Simulation summary

Crystal, Space group, System, Method, Result
Mo2SeTe3, P3m1, "Bi substituting for Se, 1 in 4", r2SCAN+D3(BJ), unit cell dimension a 3.506 Å; c 13.73 Å; average distance from the impurity site to the 3 nearest atoms 2.813 Å; relative change in volume per atom 1.064 %
Sr₄Sn₂BiSbP₄, "Fmm2, #42", -, DFT-PBE, unit cell dimension a 8.856 Å; lattice constant b 8.868 Å; c 18.07 Å